{"formula": "the aqueous conversion of [La(H2PO4)(H2O)8]²⁺ (tricapped trigonal prismatic, singlet, ligand bound by 1 phosphoryl O, protonated at phosphoryl O ×2) to [La(H2PO4)(H2O)7]²⁺ (square antiprismatic, singlet, ligand bound by 1 phosphoryl O, protonated at phosphoryl O ×2)", "case": "balanced by liquid water; ligand, in any protonation state: phosphate", "xc": "ωB97M-V/SMD//B3LYP-D4 with no outer waters", "remark": "not checked against measurements", "standard Gibbs energy difference (products − reactants) at 25 °C [kJ mol⁻¹]": -1.2}